Formula & Space group & Case & Method & Result \\
\hline
Al2Ge2O7 & C2/c, no. 15 & interstitial Cu atom (Cu_i) & the study of a defect (r2SCAN, against HSE06's band edges) & defect formation energy E_f (EF at midgap, most favorable chemical potentials) 1.04 eV; midgap interstitial formation energy E_form relative to the elemental phase 1.04 eV \\
Ag2GeS3 & Cmc21 & B on Ge's site & the study of a defect (r2SCAN, against HSE06's band edges) & defect formation energy E_f (EF at midgap, most favorable chemical potentials) 0.50 eV; E_form (lowest-energy defect site, midgap EF, growth conditions favouring the defect) 0.50 eV \\